Calculated properties

crystal	functional	remark	rate per path of hopping in the easiest direction (25 °C) [s⁻¹]	rate per path of hopping in the easiest direction (100 °C) [s⁻¹]	rate per path of hopping in the easiest direction (250 °C) [s⁻¹]	rate per path of hopping in the easiest direction (400 °C) [s⁻¹]
lone Ir adatom on 3% biaxially compressed Ru(0001)	transition-state theory on PBEsol with r2SCAN+rVV10's prefactor	not checked against measurements	470000	1.1e+07	3.6e+08	2.6e+09